Simulation summary

Formula	Space group	System	Method	Remark	Result
transition state for the gas-phase ligand-exchange reaction PtCl₂(CO)₂ + SiH₂Cl₂ → PtHCl(CO)₂ + SiHCl₃	-	singlet path	ωB97X-D3(BJ)	-	Pt-Cl distance (breaking bond) 2.58 Å; Pt-Cl Mayer bond order (breaking bond) 0.36; Si-H distance (breaking bond) 1.59 Å; Si-H Mayer bond order (breaking bond) 0.59; Pt-H distance (forming bond) 1.76 Å; Pt-H Mayer bond order (forming bond) 0.32
an isolated pair of neutral Ga and In atoms	-	lowest electronic state found, relative to the separate atoms	scalar-relativistic LDA	not checked against measurements	interaction energy (0.3 Å apart) 9331.0 eV; interaction energy (0.35 Å apart) 6248.0 eV; interaction energy (0.4 Å apart) 4385.4 eV; interaction energy (0.45 Å apart) 3134.7 eV; interaction energy (0.5 Å apart) 2227.5 eV; interaction energy (0.6 Å apart) 1198.8 eV
Co	P6<sub>3</sub>/mmc	-	GGA-PBEsol	not checked against measurements	bulk ballistic conductance per area at 300 K (along [0001]) 1.39 ×10¹⁵ S/m²
the reaction Rh(CH3)(PF3)2* → Rh(PF3)2* + CH3* on Rh(111)	-	-	r²SCAN+rVV10//rev-vdW-DF2	this method puts whole depositions too far uphill; the slab's lower magnetic state isn't used	reaction energy (each species adsorbed separately) -0.02 eV
amorphous In-Ga oxide (In:Ga = 1:1)	-	O atom (bonded to 2 In and 1 Ga at 1.86 to 2.18 Å), defect-free, quenched sample 3	r²SCAN with semicore states	such values missed their lab check; a learned potential made the glass	quadrupole coupling C_Q of ¹⁷O 6.01 MHz
amorphous In-Ga-Zn-O (In:Ga:Zn = 4:2:3)	-	Zn atom (neighbours O at 1.94, 1.97 and 1.99 Å; H at 1.70 Å; nearest metal In at 2.97 Å; 1.7 Å from the defect) at an O vacancy holding one H (charge +1; as H on metal; the missing O was bonded to 1 In, 1 Ga and 2 Zn; nearest metals Zn at 1.8 Å, Zn at 2.1 Å, In at 2.5 Å, Ga at 2.9 Å and Zn at 3.4 Å)	LAK ΔSCF on r²SCAN geometries	not checked against measurements; a learned potential made the glass; without the cell's charged background, about 0.2 eV higher per unit of positive charge	core-level Zn 2p binding-energy shift (relative to its element's mean in the defect-free film) 0.28 eV
Ni1 Si1	Pnma	hydrogen displaced off-center from the silicon lattice site	r²SCAN	not checked against measurements	formation energy relative to that of H's most stable site (extreme Ni-rich limit, where a native defect costs no energy) 0.00 eV; formation energy relative to that of H's most stable site (extreme Si-rich limit, where a native defect costs no energy) 1.57 eV; formation energy relative to that of H's most stable site (chemical potentials midway between their two extremes) 0.28 eV
gaseous Rh(acac)(chd)⁻	-	doublet, anion of: (acetylacetonato)(1,3-cyclohexadiene)rhodium	ωB97X-D3(BJ)	-	zero-point energy 6.405 eV
amorphous InGaZnO<sub>4</sub> with a surface OH density of 6.9 nm⁻²	-	Al atom (in CH4AlO; bonded to O and C, and to 2 O of the surface) of the adsorbed product of the step O-AlMe2* + H2O → O-AlMe(OH)* + CH4 (earlier: AlMe3 monomer binds at O-H and loses Me as CH4), surface concentration Γ = 0.86 nm⁻²	r²SCAN ΔSCF on r²SCAN+rVV10 geometries	its lab check passed, but had no case like this; one small patch, and a learned potential made the glass; the surface is metastable, as it has a lower form; its calibration, in a metal, may not carry over; the product may have lower forms	core-level Al 2p3/2 binding energy (from the vacuum level of the adsorbate-free surface, calibrated to one measured line) 77.91 eV
Si(100)-(2×1):H with one H per dimer atom	-	reaction Si-H* + PH3 → Si-PH2* + H2, lateral cell area: 1.18 nm²	ωB97M-V//r²SCAN+rVV10	not checked against measurements	reaction energy (from the separated reactants to the adsorbed products) -0.25 eV; reaction energy (from the separated reactants to the separated products) -0.21 eV; desorption energy of the gaseous product 0.05 eV
process WH<sub>6</sub>(g) + e⁻ → WH<sub>5</sub>(g) + H⁺(g) + 2e⁻	-	-	B2GP-PLYP-D3(BJ)//ωB97X-D3(BJ)	not checked against measurements	thermochemical threshold energy at 0 K 16.27 eV
reaction CO2* → CO* + O* on Al/Ni-terminated NiAl(110) precovered with 4.3 CO per nm²	-	simulation cell of 0.94 nm² in the surface plane	harmonic transition-state theory on RPBE//rev-vdW-DF2	the saddle is mainly another motion than the bond's breaking	log10 of the backward rate constant in s⁻¹ (300 °C, per site at unit coverages) -0.2
Al3 Ru2	I4/mmm	Al<sub>i</sub>	RPBE + dilute-defect thermodynamics	not checked against measurements; a host atom left its site as it relaxed	effective formation energy at low temperature (stoichiometric crystal) 4.89 eV
polar orthorhombic HfO<sub>2</sub> (space group 29) with cation-site Ni at 6.25% and compensating O vacancies on 3.12% of the O sublattice	-	all stresses relaxed to zero, one SQS model Hf<sub>30</sub>Ni<sub>2</sub>O<sub>62</sub>, homogeneous (not domain-wall) switching with polar and spacer layers swapped	r²SCAN+rVV10	-	mean travel of the anions relative to the cations 0.502 Å; effective charge of an anion over its travel -1.96 e
monoclinic Ga<sub>2</sub>O<sub>3</sub>	-	Vac<sub>O</sub>, at the O site with 4 Ga neighbors (average distance 2.01 Å), spin moment 0 μB in the +2 charge state and 1 μB in the +1 charge state, with the +1 charge state in a metastable structure	DD-r²SCAN	one charge is never the lowest (negative U); from an extrapolated curve; such barriers missed their lab check, and real ones can be far lower	classical capture barrier from the configuration-coordinate curves (electron capture at charge +2) 0.01 eV; Marcus capture barrier (electron capture at charge +2) 0.02 eV
Zr-doped 2H-WSe<sub>2</sub> monolayer (free-standing) with Zr replacing W and a neighbouring adsorbed H atom	-	-	r²SCAN+rVV10	depends on the cell's size; the same atoms are lower as another defect; such values missed their lab check	transition level above valence band (+1/0) -0.25 eV; transition level below conduction band (+1/0) 1.95 eV; transition level relative to the vacuum level (+1/0) -5.60 eV
cubic Y<sub>2</sub>O<sub>3</sub>	Ia-3	F<sub>i</sub>	r²SCAN with HSE06 band edges	a lower state may be missing; the guest may have taken a host atom's site; a further charge may be stable	highest stable charge 1 e
Si_2O≡Si dangling bond near the Si(001)/Al<sub>2</sub>O<sub>3</sub> interface	-	0.6 Å into the Si from interface 2, the lower (001) face of Si against Al2O3, total charge +1, reaction: Si-H + H on an anion → bare Si + H2	HISS	one path at one site in one model; the reactants have a lower arrangement; the same calculation in HSE06 missed its lab check	forward barrier 0.50 eV; reaction energy (final less initial state) 0.22 eV
the aqueous cleavage of the Ge-O bond of Ge(OGeH3)(OH)2-OGeH3 (a cluster model of GeO2) by HCl	-	3 further explicit waters, etchant at 1 mol/L, its parts already together, associative path	ωB97M-V/SMD//B3LYP-D4	this method missed its lab check	gas-phase electronic part of the Gibbs energy barrier at 25 °C -117.9 kJ/mol; continuum solvation part of the Gibbs energy barrier at 25 °C 76.0 kJ/mol; zero-point part of the Gibbs energy barrier at 25 °C 8.2 kJ/mol; thermal enthalpy part of the Gibbs energy barrier at 25 °C 2.4 kJ/mol; entropic (-TΔS) part of the Gibbs energy barrier at 25 °C 51.0 kJ/mol
gaseous Zn(GeH3)Cl	-	name: chloro(germyl)zinc	PBE0-D3(BJ)//ωB97X-D3(BJ)	not checked against measurements	vertical ionization energy 10.28 eV; adiabatic ionization energy 9.64 eV; adiabatic electron affinity 0.74 eV; anion vertical detachment energy 1.71 eV
cyclo[C(CH<sub>2</sub>CH<sub>3</sub>)(O)CHCHCHCH]* → CH<sub>3</sub>CH<sub>2</sub>C(O)CHCHCHCH* on Ir(111)	-	-	RPBE//rev-vdW-DF2	-	activation barrier from the adsorbed reactant 0.75 eV
H-terminated Ge(100)-(2×1) (one H per dimer atom)	-	ordered monolayer of the alkyne C8H6 (Ge-H* + R-C≡CH → Ge-CH=CHR*, R = phenyl), areal density 3.13 nm⁻², 2-molecule supercell	optB88-vdW on rev-vdW-DF2 geometries	this kind of calculation missed its lab check; such changes were mostly too negative	change in work function on coating (the step in the vacuum level, with no band bending) -0.79 eV
pristine (001) facet of C54-type TiSi<sub>2</sub>	-	surface Ti atom (bonded to 8 Si, and to Cl and Mo of the adsorbate; level with the adsorbate-free surface's top heavy atom) beside intact adsorbed MoO2Cl2, surface concentration Γ = 0.64 nm⁻²	RPBE ΔSCF on r²SCAN+rVV10 geometries	its lab check passed, but had no case like this; the thin slab distorts; the surface is metastable, as it has a lower form; partly dissociated, with a bond stretched by over 18%; at best metastable, as a reacted form is lower	core-level Ti 2p3/2 binding-energy shift (relative to the substrate's own line) 0.58 eV
hydroxyl-covered monoclinic HfO<sub>2</sub>(-111) with OH densities of 2.3 nm⁻² (terminal) and 2.3 nm⁻² (bridging)	-	Zr atom (bonded to 4 N, and to 2 O of the surface) of intact adsorbed Zr(NMe2)4, surface concentration Γ = 0.76 nm⁻²	HSE06 ΔSCF on r²SCAN+rVV10 geometries	not checked against measurements; at best metastable, as a reacted form is lower; less sure for a transition metal in a compound	core-level Zr 3d5/2 binding-energy shift (relative to Zr bonded to 4 N in gaseous Zr(NMe2)4) 0.85 eV
180° DW on (11-20) in wurtzite-type MgTe	-	armchair IDB, +3% biaxial strain in the c-plane	LDA on r²SCAN+rVV10 geometries	not checked against measurements	wall energy 61.6 mJ/m²; barrier for the whole wall to move one step 62.0 mJ/m²
the gas-phase ion-pair formation e⁻ + C2F3I → C2F3⁺ + I⁻ + e⁻	-	parent molecule: trifluoroiodoethylene	r²SCAN-D4//ωB97X-D3(BJ)	not checked against measurements; a ground state's spin is unsure	thermochemical threshold energy at 0 K 9.48 eV
cation–anion codoped Pca2₁ HfO<sub>2</sub> (Sc on 3.12% of cation sites, F on 1.56% of anion sites)	-	zero stress, single Hf<sub>31</sub>ScO<sub>63</sub>F SQS, homogeneous polarization switching via the tetragonal phase	r²SCAN+rVV10	this method missed its lab check; real films switch at far lower fields	intrinsic coercive field from the path's steepest slope (forward) 19.9 MV/cm; intrinsic coercive field from the path's steepest slope (backward) 19.0 MV/cm
gas-phase reaction RuO4 + Si(NH2)(OSiH3)3 → RuO3(OSi(OSiH3)3)(NH2)	-	second reactant: a molecular model of an amino group on oxide; surface modeled: silicon oxynitride	PBE0-D3(BJ) on a saddle from the learned potential OrbMol-v2	not checked against measurements; DFT didn't confirm this saddle	transition-state electronic energy relative to the separated reactants (singlet path, step 1 of 2) 14.6 kJ/mol
alpha-quartz SiO<sub>2</sub>	-	F<sub>i</sub>	r²SCAN	-	Bader charge of the F atom (defect charge 0) -0.83 e; Bader charge of the F atom (defect charge -1) -0.89 e
free-standing (010) slab of antipolar orthorhombic (Pbca) ZrO<sub>2</sub> with 6 cation layers	-	clean surfaces, biaxial strain ε = -3%, indices of the 10.1 × 5.3 × 5.1 Å bulk cell	one-shot HSE06 on r²SCAN+rVV10 orbitals and geometries	not checked against measurements; the k-mesh can miss a band edge	electron affinity (from the bulk band edge, mean of both faces) 3.33 eV
2H-MoSe<sub>2</sub>:P (P63/mmc, 6.25% Se-site substitution, [P] = 2.0×10²¹ cm⁻³)	-	layered bulk crystal, periodic neutral dopants, pristine r2SCAN+rVV10 cell, no SOC	LAK on r²SCAN+rVV10 geometries	the same calculation in HSE06 missed its lab check	optical effective mass along c (undoped host with as many holes in rigid bands) 1.57 m_e; optical effective mass perpendicular to c (undoped host with as many holes in rigid bands) 0.903 m_e
Ga-Zn-O in the amorphous phase (Ga:Zn at. ratio 2:1)	-	O atom (neighbours Ga at 1.89 Å (which has 4 O), Ga at 1.90 Å (3 O), Ga at 2.05 Å (6 O), Ga at 2.34 Å (5 O); 3.51 Å from the defect) at an O vacancy holding one H (charge 0; as H on metal; the missing O was bonded to 3 Ga; nearest metals Ga at 1.6 Å, Ga at 2.1 Å, Ga at 2.1 Å, Zn at 3.4 Å and Ga at 3.5 Å)	HSE06 on r²SCAN geometries	not checked against measurements; a learned potential made the glass; this form is never the stable one in HSE06	isotropic ¹⁷O hyperfine coupling -38.8 MHz; principal ¹⁷O hyperfine value (smallest in size) -30.2 MHz; principal ¹⁷O hyperfine value (middle in size) -30.4 MHz; principal ¹⁷O hyperfine value (largest in size) -55.7 MHz